formula & system & method & remark & transition-state energy relative to the isolated neutral passivated site and gas-phase HF [eV] \\
\hline
As dangling-bond defect (two Ga back bonds) in the near-interface region of the Al$_2$O$_3$/GaAs(001) stack with As-terminated GaAs & 0.7 Å into the GaAs from interface 1, the upper As-terminated (001) face of GaAs against Al2O3, total charge 0, reaction: among the atoms of As-H + HF, a step that breaks As-H and F-H and forms As-As and H-H & RPBE & one path at one site in one model; a more direct path may be much lower; a doubtful saddle; no saddle lies above both ends; not checked against measurements & 0.43 \\